With r²SCAN on HSE06 geometries, we obtain for a complex of the lithium interstitial and a magnesium dopant on a hafnium site in m-HfO$_2$ (charge 0, spin 1/2, about C1 symmetry, nucleus: Hf with 7 O at 2.03 to 2.23 Å, 2.18 Å from the atom with the most spin) (remark: this charge is never the stable one; the isotropic part lacks core polarization) an isotropic ¹⁷⁷Hf hyperfine coupling a of -16.6 MHz and an axial ¹⁷⁷Hf hyperfine coupling b (A∥ = a + 2b) of -0.64 MHz.